Calculated properties

r2SCAN-D4//rev-vdW-DF2 run on solid C12H37B2N5Si2 (SMILES CN(C)B(N[Si](C)(C)C)N(B(N(C)C)N(C)C)[Si](C)(C)C), molecular crystal, space group P21/c, 4 formula units per primitive cell (remark: the same calculation in rev-vdW-DF2 missed its lab check on differences between like compounds) finished: ΔE_sub (static, no vibrations) = 105.0 kJ mol⁻¹, enthalpy change on sublimation at 298 K = 101.1 kJ mol⁻¹, ΔE_disp (D4 part of the static sublimation energy) = 75.6 kJ mol⁻¹
r2SCAN-D4//rev-vdW-DF2 run on solid Ti(C6H6NO)2(OtBu)2 (C6H6NO has SMILES [O-]Cc1ccccn1), molecular crystal, space group P21/c, Z = 8 in the primitive cell (remark: the same calculation in rev-vdW-DF2 missed its lab check on differences between like compounds) finished: ΔE_sub (static, no vibrations) = 138.7 kJ mol⁻¹, Δ_subH at 298 K (approximated by static Δ_subE − 2RT) = 133.7 kJ mol⁻¹, ΔE_disp (D4 part of the static sublimation energy) = 84.6 kJ mol⁻¹
PBE0-D4//rev-vdW-DF2 run on solid Os(C14H15)(C5Me5) (C14H15 has SMILES Cc1c2c(c(C)[c-]3cccc13)CCC2), molecular crystal, space group P-1, 2 formula units per primitive cell, hypothetical packing copied from the Ru analogue (remark: the same calculation in rev-vdW-DF2 missed its lab check on differences between like compounds) finished: ΔE_sub (static, no vibrations) = 118.3 kJ mol⁻¹, enthalpy change on sublimation at 298 K = 114.1 kJ mol⁻¹, ΔE_disp (D4 part of the static sublimation energy) = 138.4 kJ mol⁻¹
PBE0-D4//rev-vdW-DF2 run on solid Ti(C18H15As)2Cl4 (C18H15As has SMILES c1ccc([As](c2ccccc2)c2ccccc2)cc1), molecular crystal, P-1, 1 formula unit per primitive cell, disordered crystal approximated by an ordered cell (remark: the same calculation in rev-vdW-DF2 missed its lab check on differences between like compounds) finished: ΔE_sub (static, no vibrations) = 239.8 kJ mol⁻¹, enthalpy change on sublimation at 298 K = 236.0 kJ mol⁻¹, ΔE_disp (D4 part of the static sublimation energy) = 252.8 kJ mol⁻¹
rev-vdW-DF2 run on sublimation Zn2(C7H21N2SSi2)2(Me)2(s) → Zn2(C7H21N2SSi2)2(Me)2(g) (C7H21N2SSi2 has SMILES C[S+]([N-][Si](C)(C)C)[N-][Si](C)(C)C), molecular crystal, space group P21/c, Z = 4 in the primitive cell (remark: this method missed its lab check on differences between like compounds; this functional's sublimation energies depend on the pseudopotentials) finished: ΔE_sub (static, no vibrations) = 138.6 kJ mol⁻¹, Δ_subH at 298 K (approximated by static Δ_subE − 2RT) = 133.7 kJ mol⁻¹, E_coh (relative to isolated molecules at the in-crystal geometry) = 145.4 kJ mol⁻¹, energy of the gas-phase optimised molecule relative to the isolated molecule in its crystal conformation = -6.8 kJ mol⁻¹
r2SCAN+rVV10//rev-vdW-DF2 run on sublimation In2(C4H7O3)2(Me)4(s) → In2(C4H7O3)2(Me)4(g) (C4H7O3 has SMILES COC(=O)C(C)[O-]), molecular crystal, space group P21 (remark: the same calculation in rev-vdW-DF2 missed its lab check on differences between like compounds) finished: ΔE_sub (static, no vibrations) = 147.6 kJ mol⁻¹, enthalpy change on sublimation at 298 K = 140.6 kJ mol⁻¹
r2SCAN-D4//rev-vdW-DF2 run on solid Fe(tmeda)(C6H14N3)2 (C6H14N3 has SMILES CC[N-]N=NC(C)(C)C), molecular crystal, space group Pna21, 4 formula units per primitive cell, an ordered model of a disordered crystal (remark: the same calculation in rev-vdW-DF2 missed its lab check on differences between like compounds) finished: ΔE_sub (static, no vibrations) = 114.1 kJ mol⁻¹, Δ_subH at 298 K (approximated by static Δ_subE − 2RT) = 109.1 kJ mol⁻¹, ΔE_disp (D4 part of the static sublimation energy) = 79.8 kJ mol⁻¹
PBE0-D4//rev-vdW-DF2 run on sublimation Al3(C5Me5)3H6(s) → Al3(C5Me5)3H6(g), Pna2_1 molecular solid, Z = 4 (remark: the same calculation in rev-vdW-DF2 missed its lab check on differences between like compounds) finished: ΔE_sub (static, no vibrations) = 138.3 kJ mol⁻¹, Δ_subH at 298 K (approximated by static Δ_subE − 2RT) = 133.3 kJ mol⁻¹, ΔE_disp (D4 part of the static sublimation energy) = 169.4 kJ mol⁻¹
PBE0-D4//rev-vdW-DF2 run on sublimation Ga2(C4H11OSi)2(CH2SiMe3)4(s) → Ga2(C4H11OSi)2(CH2SiMe3)4(g) (C4H11OSi has SMILES C[Si](C)(C)C[O-], CH2SiMe3 has SMILES C[Si](C)(C)[CH2-]), molecular crystal, space group P-1, Z = 2 in the primitive cell (remark: the same calculation in rev-vdW-DF2 missed its lab check on differences between like compounds) finished: ΔE_sub (static, no vibrations) = 148.9 kJ mol⁻¹, enthalpy change on sublimation at 298 K = 145.4 kJ mol⁻¹, ΔE_disp (D4 part of the static sublimation energy) = 176.9 kJ mol⁻¹
PBE0-D4//rev-vdW-DF2 run on sublimation 1/2 Zr2(C7H17N2O)2(OEt)6(s) → ZrC13H32N2O4(g) (C7H17N2O has SMILES CN(C)CC([O-])CN(C)C), hypothetical molecular solid isotypic with the titanium analogue, ordered approximant of a disordered crystal, P-1, Z(primitive) = 2 (remark: the same calculation in rev-vdW-DF2 missed its lab check on differences between like compounds) finished: ΔE_sub (static, no vibrations) = 145.4 kJ mol⁻¹, Δ_subH at 298 K (approximated by static Δ_subE − 2RT) = 140.4 kJ mol⁻¹
PBE0-D4//rev-vdW-DF2 run on sublimation 1/2 Hf2(C6H15NSi)2(NMe2)4(s) → HfC10H27N3Si(g) (C6H15NSi has SMILES CC[Si]([N-2])(CC)CC), molecular crystal, P21/c symmetry, primitive-cell Z = 2, hypothetical structure with the Ti analogue as template (remark: the same calculation in rev-vdW-DF2 missed its lab check on differences between like compounds) finished: ΔE_sub (static, no vibrations) = 338.5 kJ mol⁻¹, enthalpy change on sublimation at 298 K = 336.3 kJ mol⁻¹
rev-vdW-DF2 run on Fe3(CO)9Te2(cr), molecular crystal, space group P-1, Z = 2 in the primitive cell (remark: this method missed its lab check on differences between like compounds; this functional's sublimation energies depend on the pseudopotentials) finished: ΔE_sub (static, no vibrations) = 115.8 kJ mol⁻¹, enthalpy change on sublimation at 298 K = 111.6 kJ mol⁻¹, E_coh (relative to isolated molecules at the in-crystal geometry) = 119.2 kJ mol⁻¹, energy of the gas-phase optimised molecule relative to the isolated molecule in its crystal conformation = -3.4 kJ mol⁻¹
rev-vdW-DF2 run on solid Mn(hmds)2(thf)2, molecular crystal, space group P21/c, 4 formula units per primitive cell (remark: this method missed its lab check on differences between like compounds; this functional's sublimation energies depend on the pseudopotentials) finished: ΔE_sub (static, no vibrations) = 153.4 kJ mol⁻¹, Δ_subH at 298 K (approximated by static Δ_subE − 2RT) = 148.4 kJ mol⁻¹, E_coh (relative to isolated molecules at the in-crystal geometry) = 163.2 kJ mol⁻¹, energy of the gas-phase optimised molecule relative to the isolated molecule in its crystal conformation = -9.8 kJ mol⁻¹
rev-vdW-DF2 run on solid C10H24B2N4 (SMILES CN(C)B(C#CB(N(C)C)N(C)C)N(C)C), molecular crystal, space group P-1, Z = 4 in the primitive cell (remark: this method missed its lab check on differences between like compounds; this functional's sublimation energies depend on the pseudopotentials) finished: ΔE_sub (static, no vibrations) = 126.0 kJ mol⁻¹, Δ_subH at 298 K (approximated by static Δ_subE − 2RT) = 121.0 kJ mol⁻¹, E_coh (relative to isolated molecules at the in-crystal geometry) = 129.4 kJ mol⁻¹, energy of the gas-phase optimised molecule relative to the isolated molecule in its crystal conformation = -3.5 kJ mol⁻¹